DFT results

Compound  Space group  Functional  Calculated VBM–CBM gap [eV]
CuTa2S4  P3m1, trigonal  r2SCAN+rVV10  0.00
K2CuBr5  I4mm, tetragonal  HSE06  0.78
C5H6N2OSe  P21/c  HSE06  3.21
Tl3AsPo3  R3m, rhombohedral  HSE06  0.00
La2AuAlSe5  Cmc21, orthorhombic  r2SCAN+rVV10  1.41
La13In2  P-1  r²SCAN  0.00
Li3CuU2Se6  P-1, triclinic  HSE06  1.99
C11H6AgNO4  P-1, triclinic  HSE06  3.40
Ag4PuF10  I4/m, tetragonal  r2SCAN+U  0.00
Ba2MnF6  P-3m1, trigonal  HSE06  5.93
KPuO2(AsO4)  P-1, triclinic  HSE06  3.39
C7H6BrN3O  P-1, triclinic  HSE06  3.85
Tl3Mn2PaSe6  C2/m  HSE06  1.69
Sr2FeIrO6  P21/c  HSE06  0.00
Tl2PuTe3  C2/m  HSE06  0.00
Re2SCl12  P21/m, monoclinic  r2SCAN+rVV10  1.52